First-principles data

rhombohedral Ga$_{6}$MoO$_{12}$ [R$\bar{3}$, rhombohedral], temperature: 300, mass of: Ga, mass: 27.0 | Boltzmann equation in r2SCAN, with Ga's mass set to 27 | coherence fraction κ$_{C}$/(κ$_{P}$ + κ$_{C}$) at 300 K from r2SCAN BTE calculations with one element's mass modified 38.52 % | relative weight of four-phonon processes in the scattering of heat-conducting phonons at 300 K after changing the mass of one atomic species (r2SCAN Boltzmann transport) 6.3 % | phonon MFP at 50% κ$_{L}$ accumulation at 300 K from the r2SCAN BTE with the atomic mass of one element modified 12.3 nm | κ$_{L}$ along a at 300 K (BTE, r2SCAN, one element's mass modified) 3.55 W/(m·K) | κ$_{L}$ along b at 300 K (r2SCAN, phonon BTE, modified mass for one element) 3.55 W/(m·K) | phonon thermal conductivity in the c direction at 300 K from the BTE with r2SCAN force constants and one element assigned a different mass 3.99 W/(m·K)
orthorhombic YAlO$_{3}$ [Pnma, orthorhombic], temperature: 600 | Boltzmann equation in r2SCAN | isotropic average of the lattice thermal conductivity at 600 K at the r2SCAN level 5.65 W/(m·K) | 600 K lattice thermal conductivity (LTC) in the lowest-κ direction from r2SCAN Boltzmann transport calculations 5.02 W/(m·K) | κ$_{L}$ anisotropy (max/min) at 600 K from the r²SCAN phonon BTE 1.22 | mean relative phonon linewidth at 600 K (BTE, r2SCAN) 3.40 % | r2SCAN BTE coherent share of κ$_{lat}$ at 600 K 16.00 %
calcium-ferrite-type CaCo$_{2}$O$_{4}$ | r2SCAN, quasi-harmonic to first order | r²SCAN orientation-averaged coefficient of linear thermal expansion at 300 K 7.1 ×10⁻⁶ K⁻¹ | mean linear CTE (300–1000 K, r2SCAN) 8.91 ×10⁻⁶ K⁻¹ | thermodynamic Gruneisen parameter γ$_{th}$ at T = 300 K from the r2SCAN meta-GGA 1.41 | α$_{V}$ B$_{T}$ (300 K, r²SCAN) 4.44 MPa/K
monoclinic Ag$_{2}$HgSiTeS$_{3}$ [Cm, monoclinic] | r2SCAN+rVV10 | bulk modulus B 51 GPa
cubic Tl$_{3}$NbS$_{4}$ [I$\bar{4}$3m, cubic] | the Wannier-Mott model (on r2SCAN's masses and permittivity) | E$_{b}$ (Wannier-Mott) 0.150 eV | Wannier-Mott exciton radius 7.2 Å
tetragonal CuHg$_{2}$AlS$_{4}$ [I$\bar{4}$, tetragonal] | r2SCAN, at 300 K with vibrations | V(300 K) from r2SCAN with phonon contributions 22.02 A^3/atom
rhombohedral Sc$_{2}$SiTe(10$\bar{1}$7) surface [R$\bar{3}$m, rhombohedral] | r2SCAN | workfunction 4.5 eV
HfZrO [Pmn21] | r2SCAN | cell volume per atom 16 A^3/atom
tetragonal PtS [P4$_{2}$/mmc, tetragonal], temperature: 600 | r2SCAN | c-axis phonon thermal conductivity κ$_{ph}$ at T = 600 K (Boltzmann transport equation, r²SCAN meta-GGA) 32.65 W/(m·K)
BaSiTeO6 [P312], (11-22) surface | r2SCAN | surface energy γ 0.9 J/m2
orthorhombic ZnAlAsSe [Pmn2$_{1}$, orthorhombic], temperature: 900, bands: hse06, carriers: holes, doping: 19 | AMSET without the carriers' screening of phonons (r2SCAN's bands fitted to HSE06's, with spin-orbit coupling) | μ$_{p}$ at 900 K from AMSET 12 cm2/V·s | μ$_{h}$ (AMSET, 900 K, second-best axis) 10 cm2/V·s | ratio of POP to total scattering rate for holes in the pristine crystal at T = 900 K 94 % | intrinsic hole–polar-phonon scattering rate at 900 K 195.4 per ps | AMSET-calculated mobility at 900 K for a hole concentration of 10¹⁹ cm⁻³ 10 cm2/V·s | hole conductivity σ$_{p}$ from AMSET (10¹⁹ holes/cm³, 900 K) 16 S/cm
hexagonal Cs$_{3}$Bi [P6$_{3}$/mmc, hexagonal], no spin | r2SCAN | E$_{f}$ -0.5 eV per atom